{"compound": "Ga_Si defect coordinated to 2 Ge and 2 Si at site 1 in plane 1 of Si0.5Ge0.5/a-Ti0.50(Si,Ge)0.50 junction sample 13", "method": "r²SCAN (VASP, relaxed)", "energy change on segregation from the bulk [eV]": -0.273, "change in electron Schottky barrier height [eV]": 0.0924, "volume change on adding the dopant [Å^3]": 2.37}
{"compound": "In for Si in the film (site 10, with 4 Ti and 3 Si as neighbours) at a contact of amorphous Ti0.50Si0.50 on Si, wide sample 10", "method": "HSE06 + spin-orbit coupling (our DFT code)", "energy change on segregation from the bulk [eV]": -1.72, "change in electron Schottky barrier height [eV]": -0.0469}
{"compound": "substitutional S on Ge site 1 (3 Ge and 1 Si neighbors) in the film of the amorphous Ti0.50(Si,Ge)0.50/Si0.5Ge0.5 contact (sample 17)", "method": "PET-MAD (a learned potential, unrelaxed)", "energy change on segregation from the bulk [eV]": -1.19}
{"compound": "Sb-doped a-Ti0.50(Si,Ge)0.50/Si0.5Ge0.5 interface (sample 4, dopant on Si site 11 of the film, next to 6 Ti, 1 Ge and 2 Si)", "method": "PET-MAD (a learned potential, unrelaxed)", "energy change on segregation from the bulk [eV]": 0.873}
{"compound": "substitutional B on Si site 1 (1 Ti, 1 Ge and 3 Si neighbors) in plane 1 of the amorphous Ti0.50(Si,Ge)0.50/Si0.5Ge0.5 interface (sample 1)", "method": "HSE06 + spin-orbit coupling", "energy change on segregation from the bulk [eV]": -0.649, "change in electron Schottky barrier height [eV]": 0.282}
{"compound": "selenium impurity occupying germanium site 5 in plane 3, surrounded by 2 Ge and 2 Si, at an amorphous Ti0.50(Si,Ge)0.50 contact on Si0.5Ge0.5 (wide sample 7)", "method": "HSE06 + spin-orbit coupling", "energy change on segregation from the bulk [eV]": -1.86, "change in electron Schottky barrier height [eV]": -0.390}
{"compound": "sample 8 of the Si/amorphous Ti0.50Si0.50 junction with Si replaced by B at site 11 of the film (neighbour shell of 7 Ti and 2 Si)", "method": "r²SCAN (VASP, relaxed, force limit: 0.01)", "energy change on segregation from the bulk [eV]": -0.62, "change in electron Schottky barrier height [eV]": -0.0263, "volume change on adding the dopant [Å^3]": -6.32}
{"compound": "Ga for Si in the film (site 10, with 6 Ti and 2 Si as neighbours) at a contact of amorphous Ti0.50Si0.50 on Si, sample 15", "method": "PET-MAD (a learned potential, unrelaxed)", "energy change on segregation from the bulk [eV]": 0.193}
{"compound": "As-on-Si defect in atomic layer 1 (site 1, next to 4 Si atoms) of the Si/amorphous Ti0.33Si0.67 junction, sample 3", "method": "PET-MAD (a learned potential, unrelaxed)", "energy change on segregation from the bulk [eV]": -0.115}
{"compound": "S for Si in plane 1 (site 1, with 2 Ti and 3 Si as neighbours) at a contact of amorphous Ti0.50Si0.50 on Si, wide sample 1", "method": "r²SCAN (VASP, unrelaxed)", "energy change on segregation from the bulk [eV]": -2.66, "change in electron Schottky barrier height [eV]": -0.0828}
{"compound": "P_Si defect coordinated to 2 Ge and 2 Si at site 2 in plane 3 of Si0.5Ge0.5/a-Ti0.62(Si,Ge)0.38 junction sample 1", "method": "PET-MAD (a learned potential, unrelaxed)", "energy change on segregation from the bulk [eV]": -0.22}
{"compound": "substitutional In on Si site 2 (1 Ti, 3 Ge and 1 Si neighbors) in plane 1 of the amorphous Ti0.33(Si,Ge)0.67/Si0.5Ge0.5 interface (sample 3)", "method": "r²SCAN (VASP, relaxed, spin orbit: False)", "energy change on segregation from the bulk [eV]": -1.12, "change in electron Schottky barrier height [eV]": 0.370, "volume change on adding the dopant [Å^3]": 10.2}
{"compound": "Se_Si impurity at film site 15 in wide sample 5 of the Si/a-Ti0.50Si0.50 interface (local coordination 7 Ti + 2 Si)", "method": "PET-MAD (a learned potential, unrelaxed)", "energy change on segregation from the bulk [eV]": -0.454}
{"compound": "Sn_Si defect coordinated to 1 Ge and 3 Si at site 1 in plane 2 of Si0.5Ge0.5/a-Ti0.50(Si,Ge)0.50 junction sample 13", "method": "r²SCAN (VASP, relaxed, force limit: 0.01, spin orbit: False)", "energy change on segregation from the bulk [eV]": 0.0358, "change in electron Schottky barrier height [eV]": 0.00728, "volume change on adding the dopant [Å^3]": 7.21}
{"compound": "Al-on-Si defect in atomic layer 2 (site 3, next to 4 Si atoms) of the Si/amorphous Ti0.33Si0.67 junction, sample 1", "method": "r²SCAN (VASP, relaxed)", "energy change on segregation from the bulk [eV]": -1.21, "change in electron Schottky barrier height [eV]": 0.127, "volume change on adding the dopant [Å^3]": -4.49}
{"compound": "C_Si at the a-Ti0.50Si0.50/Si contact (sample 1, plane 1, site 3, neighbours: 3 Ti, 3 Si)", "method": "PET-MAD (a learned potential, unrelaxed)", "energy change on segregation from the bulk [eV]": 0.198}
{"compound": "Sb-doped a-Ti0.33Si0.67 contact on Si (sample 4, dopant on Si site 1 in the film, next to 4 Si)", "method": "PET-MAD (a learned potential, unrelaxed)", "energy change on segregation from the bulk [eV]": -0.502}
{"compound": "sample 11 of the contact of amorphous Ti0.50(Si,Ge)0.50 on Si0.5Ge0.5 with Ge replaced by As at plane 3, site 3 (1 Ge and 3 Si neighbours)", "method": "PET-MAD (a learned potential, unrelaxed)", "energy change on segregation from the bulk [eV]": -0.105}